- InCuGa2O4 (P-6m2), (11-20) surface, 4.5 Å film: HSE06 computed smallest direct gap 1.268 eV
- BaPtP2 (P2/m), Pd substituting for Pt, 1 in 8: PBEsol density of states N(E) averaged over approximately EF ± 0.4 eV 0.140 states/eV per atom
- NiBiSe (P213), (001) surface, 6.1 Å film: HISS computed smallest direct gap 0.659 eV
- In5GaN5Sb (P3m1), neutral N vacancy (V_N) (site 2 of 5), periodic cell with 36 atoms: mBEEF density of states N(E) averaged over approximately EF ± 0.4 eV 0.156 states/eV per atom
- Ni2InSn3 (P4_2/mcm): BEEF-vdW (remark: doubtful: it includes the strain energy of another functional's geometry) formation energy from the elements -0.13 eV per atom
- YScGe2(110) slab (Pmc2_1), 9.4 Å thin film: PBEsol density of states N(E) averaged over approximately EF ± 0.2 eV 0.488 states/eV per atom
- Ca2HgSn (Fm-3m): r2SCAN (remark: doubtful: the gap is so narrow that the bands may be crossed or inverted) computed smallest direct gap 0.151 eV
- YRuGa3 (Pm-3m), Zn dopant on a Ga site (Zn_Ga) (10-fold site), sublattice concentration 1/18: HSE06 energy of substitution 0.56 eV